DFT results

Calculations on interstitial H near the Si(110)/SiO2 interface (7.7 Å into the Si from interface 1, bonded to 2 Si at charge +1, bonded to 1 Si at charge -1) with TASK (remark: one site in one model; the same calculation in HSE06 missed its lab check) yield a trap energy ET − EV for the +1/-1 transition, referenced to the Si valence band of 0.63 eV.
Calculations on an O vacancy near the interface of HfO2/SiO2 on Si(001) (4.5 Å into the amorphous HfO2 from interface 2, the first interface of SiO2 with HfO2, at a site bonded to 3 Hf) with HSE06 hybrid DFT (remark: one site in one model; one charge is only metastable; the glass itself may hold the carrier; not converged with the cell's size; a lower structure may be missing; this method missed its lab check) yield a trap energy ET − EV for the +2/0 transition, referenced to the Si valence band of 1.40 eV, an E_CBM(Si) − ε(+2/0) of -0.27 eV, a (+2/0) charge transition level above the a-SiO2 VBM of 4.90 eV, an E_CBM(a-SiO2) − ε(+2/0) of 2.57 eV, a (+2/0) charge transition level above the a-HfO2 VBM of 4.58 eV and an E_CBM(a-HfO2) − ε(+2/0) of 0.97 eV.
Calculations on a regular Si-Si bond with added F near the interface of Si4O5N2 on Si(001) (1.0 Å into the Si from interface 1) with r2SCAN meta-GGA (remark: one site in one model; one charge is only metastable; the defect moves or rebonds away from this site; the same calculation in HSE06 missed its lab check) yield a trap energy ET − EV for the 0/-1 transition, referenced to the Si valence band of 0.83 eV.